Within HSE06 hybrid DFT, F on O's site next to F on O's site in alpha-quartz SiO2 (space group P3221) (charge +1, spin 1/2, about C1 symmetry, nucleus: O with 2 Si at 1.59 to 1.63 Å, 1.59 Å from the atom with the most spin, the higher in isotropic coupling's size of 2 such) (remark: this charge is never the stable one) is found to have a p-orbital spin population in the atom's PAW sphere of 0.063 electrons. A Hf interstitial (Hf_i) in monoclinic HfO2 (space group P21/c) (charge -1, spin 1/2, about C1 symmetry, nucleus: O with 5 Hf at 2.12 to 2.30 Å, 2.19 Å from the atom with the most spin) was studied in HSE06 hybrid DFT, where its p-orbital spin population in the atom's PAW sphere equals 0.003 electrons. Fe in an interstitial position (Fe_i) in corundum (Al2O3) (charge -1, spin 1/2, about C1 symmetry, nucleus: O with 4 Al at 1.87 to 1.98 Å, 2.53 Å from the atom with the most spin) was studied in HSE06 hybrid DFT (remark: this charge is never the stable one), where its p-orbital spin population in the atom's PAW sphere equals 0.011 electrons.